Within r²SCAN+rVV10, Cs2VTe3 [Cmcm] is found to have a calculated band gap of 0.40 eV.
Within DFT-HSE06, Hg2CdS3 [No. 36] is found to have a calculated band gap of 1.03 eV.
Within DFT-HSE06, Ba3Pd2PaO9 [P-3m1] is found to have a calculated band gap of 0.00 eV.
Within GW (G₀W₀@r²SCAN), BaVS3 [Cmc21] is found to have a calculated band gap of 1.03 eV.
C3H6ClN3 [No. 14] was studied in r²SCAN+rVV10, where its calculated band gap equals 4.80 eV.
Na2CdHfO4 [No. 10] was studied in DFT-r2SCAN, where its calculated band gap equals 2.93 eV.
Within DFT-HSE06, CoPdP2O7 [No. 5] is found to have a calculated band gap of 2.67 eV.
Ti2Ge3Si [Pmma] was studied in DFT-HSE06, where its calculated band gap equals 0.00 eV.